crystal  space group  functional  result
orthorhombic Ga4YLa2  Immm  r2SCAN  site moments (La) 0.16 μB
Pb2CoPuO6  C2/m  r²SCAN+U  site moments (Co) 2.54 μB; site moments (Pu) 2.17 μB
rhombohedral AmCsTe2  R-3m  r²SCAN+rVV10  site moments (Am) 6.23 μB; site moments (Te) -0.17 μB
monoclinic PuP2ClO8  C2/m  r2SCAN  site moments (Pu) 3.40 μB; site moments (Cl) -0.15 μB
triclinic CuCeRb2F8  P-1  r²SCAN+U  site moments (Cu) 0.78 μB
In3PuS6  P21/m  r2SCAN  site moments (Pu) 4.71 μB
orthorhombic Y5BTe2  Pbam  r²SCAN+rVV10  site moments (B) -0.04 μB
KCr2ThO8  C2  r²SCAN+U  site moments (Cr) 0.42 μB
rhombohedral AmCsSe2  R-3m  r²SCAN+rVV10  site moments (Am) 6.02 μB; site moments (Se) -0.14 μB
monoclinic InSr4Si  C2/c  r2SCAN  site moments (In) 0.13 μB
tetragonal MnMg30BaO32  P4/mmm  r²SCAN+U  site moments (Mn) 4.19 μB
tetragonal CuBa2N2  I4/mmm  r2SCAN  site moments (Cu) 0.24 μB; site moments (N) 0.29 μB